Cu4PdMn (No. 216)
functional: vdW-DF-cx
mean density of states in a window of roughly ±0.4 eV centred on EF: 0.478 states/eV per atom
spin polarisation near the Fermi level: -19.73 %
maximum spin magnetic moment on a single atom: 4.041 μB

In2NiIrMg4 (No. 187), substitutional Al on the Mg site (Al_Mg) (next to 3 In, 3 Ir, 4 Mg and 1 Ni), 25% Al doping
functional: r2SCAN meta-GGA
mean density of states in a window of roughly ±0.4 eV centred on EF: 0.371 states/eV per atom

Pd2Ca3 (No. 148)
functional: r2SCAN meta-GGA
mean density of states in a window of roughly ±0.4 eV centred on EF: 0.410 states/eV per atom

Al5RhCa (No. 123), substitutional La on the Ca site (La_Ca), 1/4 substitution
functional: LDA (VWN)
mean density of states in a window of roughly ±0.4 eV centred on EF: 0.327 states/eV per atom

Sn2Mg6Sr (No. 123), substitutional Sb on the Sn site (Sb_Sn), 1/8 substitution
functional: DFT-LDA
remark: doubtful
mean density of states in a window of roughly ±0.4 eV centred on EF: 0.379 states/eV per atom

Chevrel-phase Mo6KS8, neutral O at an interstitial site (O_i), 30-atom host supercell
functional: GGA-PBEsol
mean density of states in a window of roughly ±0.4 eV centred on EF: 0.508 states/eV per atom

In2PtHf6 (No. 189), neutral Hf vacancy (V_Hf) (13-fold site), 27-atom host supercell
functional: r2SCAN+SOC
mean density of states in a window of roughly ±0.4 eV centred on EF: 0.770 states/eV per atom

Zn3Mg4 (No. 191)
functional: vdW-DF-C09
mean density of states in a window of roughly ±0.4 eV centred on EF: 0.310 states/eV per atom

NiPt7 (No. 225)
functional: r2SCAN+rVV10
mean density of states in a window of roughly ±0.4 eV centred on EF: 1.254 states/eV per atom
spin polarisation near the Fermi level: -28.87 %
maximum spin magnetic moment on a single atom: 1.119 μB

Pd2P (No. 157), neutral Pd vacancy (V_Pd) (4-fold site), 27-atom host supercell
functional: GGA-PBEsol
mean density of states in a window of roughly ±0.4 eV centred on EF: 0.523 states/eV per atom

Mo3NbS2Se6 (No. 187), substitutional I on the Se site (I_Se) (site 3 of 3), 1/18 substitution
functional: GAM
mean density of states in a window of roughly ±0.4 eV centred on EF: 0.368 states/eV per atom

InCuAgPd2 (No. 160)
functional: r2SCAN+D3(BJ)
mean density of states in a window of roughly ±0.4 eV centred on EF: 0.456 states/eV per atom

Mg4IrRh3 (R-3m), Cd substituting for Mg (next to 3 Ir and 5 Rh), 1 in 16
functional: mBEEF
mean density of states in a window of roughly ±0.4 eV centred on EF: 0.672 states/eV per atom

SnMg4Sr2Ge3 (No. 21)
functional: r2SCAN+SOC
remark: doubtful
mean density of states in a window of roughly ±0.4 eV centred on EF: 0.178 states/eV per atom

V3C2 (Cmcm), Fe substituting for V (4-fold site), 1 in 18
functional: HISS
mean density of states in a window of roughly ±0.4 eV centred on EF: 0.355 states/eV per atom

MgY4AuZn2 (R-3m), neutral Y-on-Mg antisite, 32-atom cell
functional: HSE12s
mean density of states in a window of roughly ±0.4 eV centred on EF: 0.636 states/eV per atom

Ti3Hf2Si4 (No. 14), substitutional Al on the Si site (Al_Si) (next to 3 Hf, 1 Si and 5 Ti), 6.25% Al doping
functional: GGA-PBEsol
mean density of states in a window of roughly ±0.4 eV centred on EF: 0.626 states/eV per atom

Sn2Rh2Sr (No. 67)
functional: HSEsol
mean density of states in a window of roughly ±0.4 eV centred on EF: 0.432 states/eV per atom

SnCoRhTi (No. 216), substitutional In on the Sn site (In_Sn), 1/8 substitution
functional: r2SCAN meta-GGA
remark: not the ground state
mean density of states in a window of roughly ±0.4 eV centred on EF: 0.270 states/eV per atom
spin polarisation near the Fermi level: 81.43 %
cell spin magnetic moment: 15 μB
maximum spin magnetic moment on a single atom: 1.623 μB

CuZr4As (No. 124), substitutional Pd on the Cu site (Pd_Cu), 1/4 substitution
functional: HSE06 hybrid DFT
mean density of states in a window of roughly ±0.4 eV centred on EF: 0.655 states/eV per atom

AlGaTi (No. 141), neutral antisite Ti on the Ga sublattice (Ti_Ga), 24-atom host supercell
functional: AM05
mean density of states in a window of roughly ±0.4 eV centred on EF: 0.548 states/eV per atom

TiTa2Mo (Immm), Sn substituting for Ta, 1 in 18
functional: GGA-PBEsol
remark: doubtful: the average over energy may be far from the value at the Fermi level itself, and can even change the other way
mean density of states in a window of roughly ±0.4 eV centred on EF: 1.079 states/eV per atom

PtSnNb2S8 (Pm)
functional: r2SCAN meta-GGA
mean density of states in a window of roughly ±0.4 eV centred on EF: 0.313 states/eV per atom

Mo6VNb (No. 123), substitutional Zr on the Nb site (Zr_Nb), 1/4 substitution
functional: HSE06 hybrid DFT
mean density of states in a window of roughly ±0.4 eV centred on EF: 0.443 states/eV per atom

TiCu2Al (Fm-3m), Fe substituting for Ti, 1 in 8
functional: HSE06 hybrid DFT
mean density of states in a window of roughly ±0.4 eV centred on EF: 0.294 states/eV per atom
spin polarisation near the Fermi level: 3.15 %
cell spin magnetic moment: 5.062 μB
maximum spin magnetic moment on a single atom: 3.373 μB

Ni3Mg2P (No. 194)
functional: r2SCAN meta-GGA
mean density of states in a window of roughly ±0.4 eV centred on EF: 0.476 states/eV per atom

GaMn8Ti3 (No. 156), substitutional vanadium on the Ti site (next to 1 Ga, 12 Mn and 3 Ti), 1/9 substitution
functional: vdW-DF2
mean density of states in a window of roughly ±0.4 eV centred on EF: 1.284 states/eV per atom

Au2NiFe (No. 99), neutral Ni vacancy (V_Ni), 32-atom host supercell
functional: HISS
mean density of states in a window of roughly ±0.4 eV centred on EF: 0.241 states/eV per atom
spin polarisation near the Fermi level: -9.93 %
cell spin magnetic moment: 32.29 μB
maximum spin magnetic moment on a single atom: 3.398 μB

ZrYN2 (No. 123), substitutional In on the Y site (In_Y), 1/8 substitution
functional: r2SCAN meta-GGA
mean density of states in a window of roughly ±0.4 eV centred on EF: 0.217 states/eV per atom

AuPd2Pt9 (No. 123), substitutional Zn on the Pt site (Zn_Pt) (site 3 of 4), 1/36 substitution
functional: HISS
mean density of states in a window of roughly ±0.4 eV centred on EF: 0.843 states/eV per atom

Pd3CaSr2Sb4 (No. 115), neutral Sb vacancy (V_Sb) (site 1 of 3), 30-atom host supercell
functional: r2SCAN meta-GGA
mean density of states in a window of roughly ±0.4 eV centred on EF: 0.427 states/eV per atom

Rb2WClBr5 (I4mm)
functional: r2SCAN meta-GGA
mean density of states in a window of roughly ±0.4 eV centred on EF: 0.819 states/eV per atom